Simulation summary

We ran DFT-PBEsol on cubic S1 Ta1 Te1 (No. 216) (remark: doubtful) and found that its density of states N(E) averaged over approximately E<sub>F</sub> ± 0.4 eV is 0.644 states/eV per atom.

When Au3NiCu4Sn4 (Amm2) is calculated with DFT-r2SCAN, the density of states N(E) averaged over approximately E<sub>F</sub> ± 0.4 eV is 0.306 states/eV per atom.